DFT results

tetragonal MoTi2 (space group I4/mmm, No. 139) by r²SCAN+SOC -> enthalpy of formation -0.05 eV per atom
orthorhombic Rh2LiSi (space group Immm, No. 71) by PBEsol+DMFT -> largest long-lived d-shell local moment in the paramagnetic state 0.032 μ_B, maximum short-time (τ = 0) d-shell moment 1.131 μ_B, effective mass enhancement 1.090